tetragonal tantalum vanadium chromium carbide Ta8VCrC8 (P4/m)
functional: GAM
density of electronic states g(E) within roughly 0.4 eV on either side of the Fermi level: 0.372 states/eV per atom
spin polarization ratio near the Fermi energy: -6.97 %
largest local magnetic moment (spin contribution): 2.514 μ_B

monoclinic La2ZnGa2 intermetallic (C2/m), neutral vacant gallium site (9-fold site), 30 atoms/cell
functional: LDA
density of electronic states g(E) within roughly 0.4 eV on either side of the Fermi level: 0.776 states/eV per atom

tetragonal NiIn6 intermetallic (P4/mmm)
functional: HSE06
density of electronic states g(E) within roughly 0.4 eV on either side of the Fermi level: 0.409 states/eV per atom

monoclinic hafnium tantalum niobium carbide Hf3Ta4NbC8 (Cm), neutral vacant tantalum site (site 4 of 4), 48 atoms/cell
functional: PBEsol
density of electronic states g(E) within roughly 0.4 eV on either side of the Fermi level: 0.265 states/eV per atom

rhombohedral tantalum niobium tungsten carbide Ta2NbWC3 (R3m)
functional: HSE06
density of electronic states g(E) within roughly 0.4 eV on either side of the Fermi level: 0.295 states/eV per atom

cubic zirconium tantalum nitride Zr3TaN (Pm-3m)
functional: HSEsol
density of electronic states g(E) within roughly 0.4 eV on either side of the Fermi level: 0.494 states/eV per atom

hexagonal CaPd3Au2 intermetallic (P6/mmm)
functional: LDA
density of electronic states g(E) within roughly 0.4 eV on either side of the Fermi level: 0.585 states/eV per atom

W2Ag2CuAl3 (P4mm)
functional: PBEsol
density of electronic states g(E) within roughly 0.4 eV on either side of the Fermi level: 0.598 states/eV per atom

tetragonal barium palladium copper antimonide Ba2PdCu3Sb4 (P-4m2), neutral vacant copper site (4-fold site), 30 atoms/cell
functional: r2SCAN
density of electronic states g(E) within roughly 0.4 eV on either side of the Fermi level: 0.409 states/eV per atom

Ca2Zn4AlGe3 (P-4m2), neutral Ge-on-Al antisite, 40-atom cell
functional: vdW-DF-cx
density of electronic states g(E) within roughly 0.4 eV on either side of the Fermi level: 0.184 states/eV per atom

hexagonal Hf6Zr2Mn intermetallic (P-62m), yttrium dopant on a zirconium site, site fraction 1/6
functional: r2SCAN
density of electronic states g(E) within roughly 0.4 eV on either side of the Fermi level: 1.078 states/eV per atom

tetragonal titanium iron cobalt antimonide Ti2FeCoSb2 (P-4m2), tungsten dopant on a titanium site, site fraction 1/8
functional: PBEsol
density of electronic states g(E) within roughly 0.4 eV on either side of the Fermi level: 0.915 states/eV per atom
total spin moment per cell: 0.000 μ_B
largest local magnetic moment (spin contribution): 0.000 μ_B

Th3P4-type Np3As4 (I-43d), Ti substituting for Np, 8.33% Ti
functional: HSEsol
density of electronic states g(E) within roughly 0.4 eV on either side of the Fermi level: 0.202 states/eV per atom
spin polarization ratio near the Fermi energy: 42.81 %
total spin moment per cell: 33.02 μ_B
largest local magnetic moment (spin contribution): 3.004 μ_B

Pt2Se3 (C2/m), neutral Se interstitial, 30-atom cell
functional: LDA
density of electronic states g(E) within roughly 0.4 eV on either side of the Fermi level: 0.290 states/eV per atom

RuO2 (Pa-3), W substituting for Ru, 1 in 8
functional: AM05
density of electronic states g(E) within roughly 0.4 eV on either side of the Fermi level: 0.620 states/eV per atom

La4SbS3 (Pmmm)
functional: r2SCAN
density of electronic states g(E) within roughly 0.4 eV on either side of the Fermi level: 0.517 states/eV per atom

trigonal titanium molybdenum aluminum carbide Ti2Mo2AlC3 (P3m1), nitrogen dopant on a carbon site (site 6 of 6), doped with 16.7% nitrogen
functional: HSE06
density of electronic states g(E) within roughly 0.4 eV on either side of the Fermi level: 0.344 states/eV per atom

tetragonal SrLa2Ag intermetallic (P4mm), neutral lanthanum-on-strontium antisite defect, 32 atoms/cell
functional: r2SCAN+SOC
density of electronic states g(E) within roughly 0.4 eV on either side of the Fermi level: 1.166 states/eV per atom

MnP-type platinum silicide
functional: optB86b-vdW
density of electronic states g(E) within roughly 0.4 eV on either side of the Fermi level: 0.249 states/eV per atom

cubic manganese iridium germanide Mn4Ir7Ge6 (Im-3m), rhenium dopant on a manganese site, site fraction 1/8
functional: r2SCAN
remark: not the ground state
density of electronic states g(E) within roughly 0.4 eV on either side of the Fermi level: 0.461 states/eV per atom
spin polarization ratio near the Fermi energy: 8.82 %
total spin moment per cell: 33.63 μ_B
largest local magnetic moment (spin contribution): 4.346 μ_B

rhombohedral Mg4Au3In intermetallic (R-3m), manganese dopant on a magnesium site (next to 5 Au, 3 In and 6 Mg), doped with 6.25% manganese
functional: mBEEF
density of electronic states g(E) within roughly 0.4 eV on either side of the Fermi level: 0.294 states/eV per atom
spin polarization ratio near the Fermi energy: -9.35 %
total spin moment per cell: 3.846 μ_B
largest local magnetic moment (spin contribution): 4.087 μ_B

Y-124 (Y-124), cobalt dopant on a copper site (site 1 of 2), doped with 12.5% cobalt
functional: AM05
density of electronic states g(E) within roughly 0.4 eV on either side of the Fermi level: 0.333 states/eV per atom
spin polarization ratio near the Fermi energy: -29.06 %
total spin moment per cell: 2.581 μ_B
largest local magnetic moment (spin contribution): 1.747 μ_B

Pt5SSe5Te4 (P3m1), As substituting for Se (site 4 of 5), 1 in 15
functional: r2SCAN+D3(BJ)
density of electronic states g(E) within roughly 0.4 eV on either side of the Fermi level: 0.309 states/eV per atom

tetragonal ordered Hf0.2Ti0.8C (I4/m), neutral vacant titanium site, 40 atoms/cell
functional: optB88-vdW
density of electronic states g(E) within roughly 0.4 eV on either side of the Fermi level: 0.241 states/eV per atom